PET-OMat-S (machine-learned potential) gives PbZn3TeSSe2 (Cm) (remark: doubtful: the cell and its end members may not have kept one structure) an E_mix (ref. PbZn3S2Se2 and PbZn3Te2Se2, both Cmm2) of -4.653 meV per atom.